Simulation summary

Calculations on oxygen vacancy near the interface of (0001)-oriented GaN with Al2O3 (a-Al2O3/GaN(0001) (Ga face) interface 1, site in the a-Al2O3 0.8 Å from the interface, 2 Al + 1 Ga neighbours) with r2SCAN (remark: one site in one model; shallow levels aren't counted; a lower structure may be missing) yield a preferred charge state in the p-type limit (Fermi level at the GaN VBM) of 2 e and a stable charge state at the CBM of GaN of 0.00 e.

Calculations on an N vacancy near the interface of SiO2 on GaN(1-100) (3.4 Å into the GaN from interface 2, at a site bonded to 4 Ga) with r2SCAN (remark: one site in one model; shallow levels aren't counted) yield a preferred charge state in the p-type limit (Fermi level at the GaN VBM) of 1 e and a stable charge state at the CBM of GaN of 0.00 e.